DFT results

With r²SCAN, we obtain for Zn2In2As2SeS (space group Pm) (+1.12% shear strain between [100] and [010]) a median energy of the optical transitions of 4.695 eV, an energy relative to the unstrained cell of 0.184 meV/atom and a shear stress of 0.205 GPa. With PBEsol, we obtain for CrMoNi2Ti4 (space group P4/mmm, no. 123) a volume of 13.7 Å³/atom. With r²SCAN, we obtain for cubic calcium metasilicate perovskite (ε_biax = -2.25% in the (001) plane, all other strains zero) a mean electron effective mass of 0.41 m_e. Calculations on Al8AsGa2P4Sb5 (space group C2, no. 5) with CHGNet 0.3.0 (machine-learned potential) yield a volume of 24.9 Å³/atom. Calculations on Fe2Co2Pt5Au3 (space group Cm) with HISS yield a net magnetic moment of 1.11 μB/atom. With WC, we obtain for CoNi2Pd (space group P4/mmm) (-1% biaxial strain in the (001) plane) a net magnetic moment of 0.84 μB/atom. Calculations on Co3Fe2Re3 (space group Pm, no. 6) with PBEsol yield a volume of 12.0 Å³/atom. Calculations on Mn2Pd3Ag4Au2 (space group C2/m) (spins ferromagnetic) with SCAN+rVV10 yield a density of states within about 0.4 eV of the Fermi level of 0.336 states/eV per atom, a spin polarisation near the Fermi level of -17.61 % and a largest spin moment on one atom of 4.235 μB.